Computed values

transition-state theory on HSE06-D3(BJ)//r2SCAN+rVV10 run on amorphous HfO2 with 6.7 OH per nm², reaction O-H* + Ge2H6 → O-GeH3* + GeH4, 1.19 nm² cell, gas at 10 Pa (remark: r2SCAN+rVV10 missed its lab check on sticking probabilities; a higher saddle may lie on the way; an approximate top, which may be no true saddle; one patch of a glass that a learned potential made) finished: Arrhenius activation energy of the reaction from the adsorbed state at 250 °C = 1.02 eV, log10 of the forward rate constant from the adsorbed state (s⁻¹) at 250 °C = 1.1, base-10 logarithm of the reverse rate coefficient in s⁻¹ at 250 °C = 2.8, log10 of the reaction probability per surface collision at 250 °C = -7.5
transition-state theory on HSE06-D3(BJ)//r2SCAN+rVV10 run on methylated amorphous SiO2 (a model of SiOCH), with 2.8 Si-CH3 and 1.4 OH per nm², carrying the product of O-H* + Ru(dmpd)2 → O-Ru(dmpd)* + Hdmpd, reaction Ru(dmpd)* + H2 → RuH* + Hdmpd, 1.45 nm² cell, gas at 10 Pa (remark: not checked against measurements; a spin crossing wasn't calculated; one patch of a glass that a learned potential made; the precursor's own reaction is doubtful; the slab may have a lower form) finished: Arrhenius activation energy of the reaction from the adsorbed state at 250 °C = 0.33 eV, log10 of the forward rate constant from the adsorbed state (s⁻¹) at 250 °C = 9.4, base-10 logarithm of the reverse rate coefficient in s⁻¹ at 250 °C = 11.7, log10 of the site-normalized forward reaction rate in s⁻¹ at 250 °C, treating the reaction as irreversible = 3.5
transition-state theory on optB88-vdW//r2SCAN+rVV10 run on Cu (111), bare, reaction HfCp(OMe)3 → Hf(C5H5)(OMe)2* + OMe* (HfCp(OMe)3 = (cyclopentadienyl)trimethoxohafnium) at a full inhibitor layer of acetic acid (bound by AcOH → C2H3O2* + ½ H2; 6.7 per nm²), less one molecule per cell,, 1.48 nm² cell, gas at 10 Pa (remark: not checked against measurements; the inhibitors move aside, over an unknown barrier; with estimated vibrations) finished: Arrhenius activation energy of the reaction from the adsorbed state at 250 °C = 1.04 eV, log10 of the forward rate constant from the adsorbed state (s⁻¹) at 250 °C = 0.5, base-10 logarithm of the reverse rate coefficient in s⁻¹ at 250 °C = 2.7, log10 of the site-normalized forward reaction rate in s⁻¹ at 250 °C, treating the reaction as irreversible = -5.8
transition-state theory on optB88-vdW//r2SCAN+rVV10 run on clean TiN (100) facet, reaction Mo(CO)6 → Mo(CO)5* + CO* at a full inhibitor layer of pivalic acid (bound by tBuCOOH → C5H9O2* + ½ H2; 3.9 per nm²), less one molecule per cell,, 1.78 nm² cell, gas at 10 Pa (remark: not checked against measurements; its electronic state is in doubt; with estimated vibrations) finished: Arrhenius activation energy of the reaction from the adsorbed state at 250 °C = 2.80 eV, log10 of the forward rate constant from the adsorbed state (s⁻¹) at 250 °C = -16.3, base-10 logarithm of the reverse rate coefficient in s⁻¹ at 250 °C = -7.4